Calculated properties

With HSE06, we obtain for Zr substituting for Ta in TaAs (space group I41md) (1 in 18) (remark: doubtful) a substitution energy of -1.05 eV.

Calculations on the P_{C} defect (site 3 of 8) in rhombohedral ordered Ta0.5Nb0.5C (space group R3m, No. 160) (4.17% P substitution) with LDA yield a density of states within about 0.4 eV of the Fermi level of 0.348 states/eV per atom.

With LDA, we obtain for the Ba_{Rb} defect (next to 3 Bi and 6 K) in hexagonal Rb2K4SbBi (space group P-6m2, No. 187) (1 in every 6 substituted) (remark: doubtful: the moment doesn't fit the electron count, so bands are partly filled on this k-mesh) a net spin moment of the cell of 0.705 μB and a largest spin moment on one atom of 0.025 μB.

Calculations on a neutral Cu vacancy (4-fold site) in Mn3Cu3Se8 (space group R-3m) (28-atom cell) with r²SCAN yield a density of states within about 0.4 eV of the Fermi level of 0.492 states/eV per atom, a spin polarisation near the Fermi level of 36.39 %, a net spin moment of the cell of 17.3 μB and a largest spin moment on one atom of 3.616 μB.